Task: estimate the LAK + Landauer transport result for the Ti impurity in a Σ3(110) twist boundary of BCC Mo (occupying Mo lattice sites, 2.37 solutes per nm²) (remark: the same calculation in r2SCAN missed its lab check on pure metals' clean boundaries; the solute hardly binds there; the solute's site lies off the boundary plane; may not be converged).
Answer: specific resistance added to the clean boundary's 0.099 fΩ m², specific resistance 0.891 fΩ m², mean electron reflection probability 49.8 % and Landauer conductance per area 0.5586 ×10¹⁵ S/m²